First-principles data

Crystal  Case  Theory  Remark  Result
substrate-free Hf0.5Zr0.5O2 film with a thickness of 6 cation layers, cut parallel to the (100) plane of the polar Pca21 crystal  polar axis c, Hf and Zr in alternate planes, bare  LDA on r2SCAN+rVV10 geometries  not checked against measurements  surface energy (mean of both faces) 1.82 J m⁻²; excess energy over the monoclinic bulk crystal (space group P21/c) 526.6 meV per cation; ΔE_bulk of the parent phase relative to the m-phase (P21/c) 43.3 meV per cation; vacuum level of the positively polarized surface relative to the negatively polarized surface -0.18 eV
substrate-free ZrO2 film with a thickness of 8 cation layers, cut parallel to the (100) plane of the polar Pca21 crystal  polar axis c, with 2 H2O taken up on each face per 26 Å² cell  one-shot HSE06 on r2SCAN+rVV10 orbitals and geometries  the same calculation in r2SCAN+rVV10 missed its lab check  surface energy (mean of both faces, relative to the crystal and free H2O at 0 K) -0.01 J m⁻²; E_ads per H2O on the clean slab (negative if exothermic) -1.115 eV
m-HfO2 (110) slab in vacuum (P21/c, 8 cation layers)  with 1 × (3 O replaced by 2 N) on each face per 38 Å² cell  r2SCAN+rVV10  not checked against measurements  surface energy (mean of both faces, relative to the crystal and free NH3 and H2O at 0 K) 4.08 J m⁻²; relative energy (references: monoclinic P21/c bulk, free NH3 and free H2O, 0 K) 1205.9 meV per cation; substitution energy relative to the bare film per 3 O replaced with 2 N, with NH3 as reactant and H2O as product (negative if favourable) 5.155 eV; magnitude of the vacuum-level step across the film 0.00 eV; Δ(E_vac − E_VBM) relative to the bare film (bulk VBM, mean of the two faces) 0.07 eV